First-principles data

With r2SCAN, we obtain for a (001)-oriented Cr1 Hf2 N3 surface (No. 71) (9.2 Å thick) an avg. NN distance r_NN of 2.141 angstrom, a z_max − z_min of the slab's atomic positions of 7.763 angstrom and a minimum interatomic distance of 2.032 angstrom.
With HSE06, we obtain for a (010)-oriented Hf1 Ni1 P1 surface (No. 62) (7.3 Å thick) an electronic DOS in a window of about ±0.2 eV centered on the Fermi energy of 0.627 states/eV per atom.
Calculations on a (110)-oriented Ga1 Mn1 Rh2 surface (No. 225) (4.2 Å thick) with LDA yield a spin polarization around the Fermi energy of 38.16 % and a maximum local spin moment of 3.923 μB.
Calculations on neutral antisite Al on the Sc sublattice (Al_Sc) (site 3 of 3) in Al1 In3 N7 Sc3 (No. 160) (pure-element reservoirs, 42-atom supercell) with PET-MAD-S 1.6 (machine-learned potential) yield a formation energy E_f of 2.23 eV.
With r2SCAN, we obtain for a (10-10)-oriented As2 Co1 Mo1 surface (No. 194) (11.8 Å thick) a γ_surf of 1.70 J m-2.
Calculations on a (110)-oriented Au1 Ge1 P2 surface (No. 122) (3.9 Å thick) with optB88-vdW (remark: doubtful: it includes the strain energy of another functional's geometry) yield a γ_surf of 0.73 J m-2.
With r2SCAN, we obtain for a (100)-oriented In1 La1 Y2 surface (No. 119) (4.8 Å thick) an electron work function of 2.74 eV.
Calculations on Hf1 In1 Mg2 (No. 123) with r2SCAN yield an electronic DOS in a window of about ±0.4 eV centered on the Fermi energy of 0.415 states/eV per atom.
With r2SCAN, we obtain for a substitutional In impurity at the Al site (In_Al) in Al1 Be1 Ga1 Se4 (No. 82) (1 out of 8) a substitution energy of 0.88 eV.
Calculations on Ga1 In3 P1 Sb3 (No. 8) with r2SCAN yield a minimum interatomic distance of 2.378 angstrom.
Calculations on T′-lanthanum cuprate with vdW-DF (remark: doubtful: the average over energy may be far from the value at the Fermi level itself, and can even change the other way) yield an electronic DOS in a window of about ±0.4 eV centered on the Fermi energy of 0.268 states/eV per atom.
Calculations on a (10-10) film of Sr2NiCu (about 7 Å thick (on the ordered crystal's own axes), with Ag for the outermost Cu) with PBEsol (remark: doubtful) yield an electronic DOS in a window of about ±0.2 eV centered on the Fermi energy of 0.727 states/eV per atom.
Calculations on a substitutional Ga impurity at the Al site (Ga_Al) (site 3 of 4) in Al4 Mo3 N4 Ti5 (No. 156) (x_Ga = 8.33%) with HSE06 yield an electronic DOS in a window of about ±0.4 eV centered on the Fermi energy of 0.394 states/eV per atom.
With r2SCAN, we obtain for O1 Pd1 Sc3 (No. 63) an electronic DOS in a window of about ±0.2 eV centered on the Fermi energy of 0.808 states/eV per atom.
With r2SCAN, we obtain for Sn substituting for In (14-fold site) in Ca4MgIn3 (R-3m) (1 in 12) a substitution energy of -0.42 eV.
Calculations on a (10-10) film of YZn2Ga (about 7 Å thick (on the ordered crystal's own axes)) with PBEsol yield an electron work function of 3.14 eV.